DFT results

Compound  Symmetry  Functional  Remark  Result
C14H18N4O2  P-1  r²SCAN+rVV10  -  conduction-band density-of-states effective mass 15 m₀; CB effective density of states at 300 K 1.4e+21 cm^-3; E_CB2 − E_CB1 0.00 eV; mh* 10 m₀; hole DOS mass mdh 8.8 m₀; hole effective density of states (Nv) at 300 K 6.5e+20 cm^-3
ScZrCd6  P-6m2  r²SCAN  -  Zr quadrupolar coupling magnitude 20.6 MHz; highest nuclear quadrupole resonance frequency of zirconium 6.18 MHz
VPt6Sn  P4/mmm  r²SCAN + SOC  -  orbital moment of V for c-axis magnetisation 0.045 μ_B; orbital moment of V for a-axis magnetisation 0.055 μ_B
SnInMg2Sr  I4mm  r²SCAN  metallic, and in good metals electrons carry most of the heat  electronic thermal conductivity from the Wiedemann–Franz law at 300 K 50 W m⁻¹ K⁻¹; Pugh's ratio B/G 1.40; speed of longitudinal sound waves 4.29 km/s; transverse sound velocity 2.60 km/s; average elastic wave velocity vm 2.87 km/s; T_Debye 282 K; minimum lattice thermal conductivity 0.57 W m⁻¹ K⁻¹
Yb4Ge3Si  Pmm2  r²SCAN  -  real part of the dielectric function at 633 nm 5.6; imaginary relative permittivity (2nk) at 633 nm 9.5
C12H22N2O3S  Pc  HSE06  -  computed bandgap 4.62 eV
Hf3Cu2Al4  C2/m  r²SCAN  -  zz component of the Cu electric-field-gradient tensor in its principal axis system 0.69 ×10²¹ V/m²; asymmetry parameter η of the Cu EFG tensor 0.21; Cu quadrupolar coupling magnitude 3.69 MHz; highest nuclear quadrupole resonance frequency of copper 1.86 MHz
ThK4O4  C2/m  r²SCAN  -  effective hole mass along a direction tilted 17° from the normal to the a–b plane 2.8 m₀; effective hole mass parallel to b 20 m₀; hole effective mass at 17° from the a axis 39 m₀
Pu2SrCs3Br9  P-3m1  HSE06  -  computed bandgap 1.10 eV
RhSmGe  Pnma  r²SCAN  -  color coordinate L* 74; a* coordinate in CIELAB color space -2; colour coordinate b* 2; CIELAB chroma 3
orthorhombic TlBr  -  r²SCAN+rVV10  -  mean Tl Bader volume 29.6 Å3; mean Br Bader volume 35.8 Å3
SrC2  Immm  r²SCAN  -  effective mass of electrons 0.69 m₀